DFT results

Compound	Symmetry	Theory	Result
Ba3 Mg2 O9 Pu1	P-3m1, trigonal	r2SCAN	average Bader volume of Ba 22.2 Å3; average Bader volume of Mg 4.7 Å3; average Bader volume of Pu 12.5 Å3; average Bader volume of O 13.9 Å3
Ir5 Mg2 P2 Zn1	P4/mbm, tetragonal	r2SCAN	closest Ir–P contact distance 2.31 Å; closest Mg–P contact distance 2.60 Å; closest Ir–Zn contact distance 2.64 Å